With HSE, we obtain for a neutral O interstitial in Ti5Te (space group Cmmm) (36-atom cell, Ti-rich) (remark: doubtful: it includes the strain energy of another functional's geometry) a defect formation enthalpy ΔHf of -5.10 eV.
With PET-OMat-S (machine-learned potential), we obtain for a neutral Ga-on-Al antisite defect (next to 3 P and 1 Sb) in Ga₃Al₂P₂Sb₃ (space group R3m) (30-atom simulation cell, with respect to the elemental phases) a defect formation enthalpy ΔHf of 0.30 eV.
Calculations on a neutral As-on-Se antisite defect in a sheet of Te₂As₂Se (60-atom simulation cell, with respect to the elemental phases) with PET-OMAD-S (machine-learned potential) yield a defect formation enthalpy ΔHf of 0.75 eV.
Calculations on a neutral Al-on-Ta antisite defect (site 2 of 3) in Zr₃Ta₃Al₂C₄ (space group P3m1) (36-atom simulation cell, with respect to the elemental phases) with r²SCAN yield a defect formation enthalpy ΔHf of 2.14 eV.
With r²SCAN, we obtain for a neutral In-on-Al antisite in InAlAsSb (space group P3m1) (36-atom cell, from the pure elements) a defect formation enthalpy ΔHf of 0.29 eV.
With GAM, we obtain for a neutral Pt-on-Ti antisite defect (site 2 of 2) in Ti₄Pt₄GeSi₃ (space group I4̄2m) (24-atom simulation cell, with respect to the elemental phases) a defect formation enthalpy ΔHf of 3.11 eV.
Calculations on a neutral Cd-on-Te antisite defect (next to 4 Cd) in Mg₃Cd₃Se₄Te₂ (space group P3m1) (48-atom simulation cell, with respect to the elemental phases) with HSE (remark: doubtful: it includes the strain energy of another functional's geometry) yield a defect formation enthalpy ΔHf of 3.38 eV.
Calculations on a neutral Mg-on-Ba antisite in BaMgAu (space group P31m) (27-atom cell, from the pure elements) with MS1 (remark: doubtful: it includes the strain energy of another functional's geometry) yield a defect formation enthalpy ΔHf of 0.53 eV.
With MACE-MPA-0 (machine-learned potential), we obtain for a neutral Nb vacancy (next to 1 Ir, 12 Mn and 3 Nb) in Nb3Mn8Ir (space group P3m1) (36-atom cell, from the pure elements) a defect formation enthalpy ΔHf of 3.59 eV.
With HSE06+D3(BJ), we obtain for a neutral Ti-on-Te antisite in Hf3TiSe6Te2 (space group P2/m) (24-atom cell, from the pure elements) (remark: doubtful: it includes the strain energy of another functional's geometry) a defect formation enthalpy ΔHf of 3.68 eV.
With GGA-PBEsol, we obtain for a neutral Te-on-As antisite defect (site 1 of 2) in Sc₆Sb₂As₃Te (space group C2/m) (36-atom simulation cell, with respect to the elemental phases) a defect formation enthalpy ΔHf of 0.56 eV.
With rev-vdW-DF2, we obtain for a neutral Li interstitial in Cd₂Hg₃S₃Se₂ (space group Imm2) (30-atom simulation cell, with respect to the elemental phases) (remark: doubtful: it includes the strain energy of another functional's geometry) a defect formation enthalpy ΔHf of -0.73 eV.
Calculations on a neutral Au vacancy in LiLa2AuO2Se2 (space group P-4m2) (32-atom cell, from the pure elements) with HSE (remark: doubtful: it includes the strain energy of another functional's geometry) yield a defect formation enthalpy ΔHf of 0.64 eV.
With rev-vdW-DF2, we obtain for a neutral Rh-on-V antisite (next to 8 V) in V8Rh (space group I4/mmm) (27-atom cell, Rh-rich) (remark: doubtful: it includes the strain energy of another functional's geometry) a defect formation enthalpy ΔHf of -1.46 eV.
With r2SCAN+SOC, we obtain for a neutral Al vacancy in PtZn₂Al (space group P6₃/mmc) (32-atom simulation cell, with respect to the elemental phases) (remark: doubtful: it includes the strain energy of another functional's geometry) a defect formation enthalpy ΔHf of 1.80 eV.
Calculations on a neutral O vacancy (3-fold site) in La₄Zr₃O₁₂ (space group R3̄) (38-atom simulation cell, with respect to the elemental phases) with BLYP (remark: doubtful: it includes the strain energy of another functional's geometry) yield a defect formation enthalpy ΔHf of 6.44 eV.
Calculations on a neutral As self-interstitial in La₆P₃As₂Bi (space group P1̄) (36-atom simulation cell, with respect to the elemental phases) with SevenNet-l3i5+D3(BJ) (machine-learned potential) yield a defect formation enthalpy ΔHf of 1.17 eV.
Calculations on a neutral Si vacancy (site 3 of 5) in SnSi₃ (space group P4̄m2) (Sn-rich case, periodic cell with 24 atoms) with BLYP (remark: doubtful: it includes the strain energy of another functional's geometry) yield a defect formation enthalpy ΔHf of 1.80 eV.
With GGA-PBEsol, we obtain for a neutral Si vacancy (site 3 of 5) in Sn5Ge2Si5 (space group P3m1) (36-atom cell, from the pure elements) a defect formation enthalpy ΔHf of 1.36 eV.
With r2SCAN+rVV10, we obtain for a neutral H vacancy (site 3 of 4) in ZnN2H4Te (space group P21) (32-atom cell, from the pure elements) a defect formation enthalpy ΔHf of 1.72 eV.
Calculations on a neutral Co vacancy in Co₃Sn₇ (space group Im3̄m) (Co-rich case, periodic cell with 40 atoms) with AM05 (remark: doubtful: it includes the strain energy of another functional's geometry) yield a defect formation enthalpy ΔHf of 1.28 eV.
Calculations on a neutral Pd vacancy in Mg4IrPdGe2 (space group P-6m2) (32-atom cell, from the pure elements) with SCAN (remark: doubtful: it includes the strain energy of another functional's geometry) yield a defect formation enthalpy ΔHf of 3.32 eV.
With r²SCAN, we obtain for a neutral Se vacancy (next to 3 K, 1 Sn and 2 Zr) in K₂SnZrSe₄ (space group P2/m) (32-atom simulation cell, with respect to the elemental phases) a defect formation enthalpy ΔHf of 3.69 eV.
With LDA, we obtain for a neutral Sn vacancy (site 2 of 2) in PbCdSn₂Se₄ (space group Pm) (32-atom simulation cell, with respect to the elemental phases) (remark: doubtful: it includes the strain energy of another functional's geometry) a defect formation enthalpy ΔHf of 1.47 eV.